Calculated properties

Task: estimate the PET-MAD-S 1.6+D3(BJ) (machine-learned potential) result for PoTeSe4 in P2/m.
Answer: G_VRH 15.18 GPa, E_Hill 38.71 GPa, max. Γ phonon freq. (computed cell) 223.7 cm-1, alloy formation enthalpy from the R-3m parent compounds TeSe2 and PoSe2 1.263 meV/atom and ν (Hill average) 0.275

Q: What does SevenNet-0 (machine-learned potential) give for MgAu2ZnAl in P3m1?
A: The G_VRH is 12.48 GPa, the E_Hill is 35.69 GPa, the C11 is 108.2 GPa, the C12 is 68.21 GPa, the C13 is 68.62 GPa and the C33 is 136.9 GPa.

Q: What does PBEsol give for InGaS2Se in Cm?
A: The G_VRH is 15.07 GPa, the E_Hill is 38.48 GPa, the ν (Hill average) is 0.276, the polycrystalline longitudinal sound velocity is 3.300 km s⁻¹ and the polycrystalline shear wave velocity is 1.835 km s⁻¹.

Task: estimate the rVV10 result for Ge2S3 in R-3.
Answer: G_VRH 19.34 GPa, E_Hill 49.91 GPa, C11 94.94 GPa, C12 48.70 GPa and C13 26.87 GPa
Measurements on Ge2S3 (amorphous) find a shear modulus of 10.46 GPa (glass, listed for glass transition range).

Task: estimate the PET-MAD-S 1.6 (machine-learned potential) result for Ta4Rh4Ga2BiSb in I-4.
Answer: G_VRH 74.44 GPa, E_Hill 195.6 GPa, C11 261.5 GPa, C12 132.5 GPa, C13 130.8 GPa and C33 263.1 GPa

Task: estimate the MACE-MPA-0 (machine-learned potential) result for ZrTi5O6 in P-62m.
Answer: G_VRH 62.15 GPa, E_Hill 166.7 GPa, C11 245.0 GPa, C12 127.7 GPa, C13 130.7 GPa and C33 316.9 GPa

Q: What does MACE-MPA-0 (machine-learned potential) give for ScAgSi in P-6m2?
A: The G_VRH is 45.86 GPa, the E_Hill is 117.5 GPa, the C11 is 194.1 GPa, the C12 is 90.45 GPa, the C13 is 52.24 GPa and the C33 is 95.94 GPa.

Q: What does SevenNet-0 (machine-learned potential) give for ordered LiTa0.75Nb0.25O3 in Im-3m?
A: The G_VRH is 89.18 GPa, the E_Hill is 232.2 GPa, the C11 is 418.0 GPa, the C12 is 83.68 GPa, the C44 is 56.93 GPa and the ν (Hill average) is 0.302.

Task: estimate the PET-OMAD-S (machine-learned potential) result for Ta2VN3 in Cm.
Answer: G_VRH 213.5 GPa, E_Hill 521.5 GPa, ν (Hill average) 0.222, polycrystalline longitudinal sound velocity 6.874 km s⁻¹, polycrystalline shear wave velocity 4.111 km s⁻¹ and θ_D^el 629.4 K

Q: What does PET-OMAD-S (machine-learned potential) give for Sr4Zn in I4/m?
A: The G_VRH is 5.53 GPa, the E_Hill is 14.66 GPa, the C11 is 20.35 GPa, the C12 is 14.04 GPa, the C13 is 6.50 GPa and the C33 is 32.41 GPa.

Q: What does MACE-MPA-0 (machine-learned potential) give for MgTiTa in P4/nmm?
A: The G_VRH is 27.90 GPa, the E_Hill is 74.18 GPa, the C11 is 96.64 GPa, the C12 is 65.83 GPa, the C13 is 65.11 GPa and the C33 is 75.93 GPa.

Task: estimate the PET-OMat-S (machine-learned potential) result for HfZr2VN4 in P2/m.
Answer: G_VRH 128.9 GPa, E_Hill 327.6 GPa, ν (Hill average) 0.271, polycrystalline longitudinal sound velocity 6.907 km s⁻¹, polycrystalline shear wave velocity 3.873 km s⁻¹ and θ_D^el 571.8 K

Q: What does MACE-MPA-0 (machine-learned potential) give for TlCdInI6 in P312?
A: The G_VRH is 3.03 GPa, the E_Hill is 8.23 GPa, the C11 is 21.04 GPa, the C12 is 12.61 GPa, the C13 is 7.16 GPa and the C33 is 8.01 GPa.

Q: What does PET-OMAD-S (machine-learned potential) give for LaRu2B2 in I4/mmm (remark: doubtful: the cell is unstable against strain in DFT)?
A: The G_VRH is 39.90 GPa, the E_Hill is 105.0 GPa, the C11 is 153.0 GPa, the C12 is 60.01 GPa, the C13 is 70.19 GPa and the C33 is 149.9 GPa.

Q: What does PET-MAD-S 1.6 (machine-learned potential) give for Hf3VC4 in Pm-3m?
A: The G_VRH is 174.5 GPa, the E_Hill is 419.4 GPa, the max. Γ phonon freq. (computed cell) is 607.1 cm-1, the alloy formation enthalpy from the Fm-3m parent compounds HfC and VC is 103.1 meV/atom, the ν (Hill average) is 0.202 and the polycrystalline longitudinal sound velocity is 6.437 km s⁻¹.

Q: What does SevenNet-0 (machine-learned potential) give for Ti2IrAl3 in R-3m?
A: The G_VRH is 46.06 GPa, the E_Hill is 124.4 GPa, the C11 is 195.2 GPa, the C12 is 105.2 GPa, the C13 is 104.6 GPa and the C33 is 227.2 GPa.